- W2Mo2S7Se (space group Cm): PBE+D3(BJ) hole mass (harmonic mean over directions) 0.715 m_e
- Hg2AsI (space group P3m1): LDA density of states within about 0.2 eV of the Fermi level 0.316 states/eV per atom, mean Fermi velocity 6.562 10⁵ m/s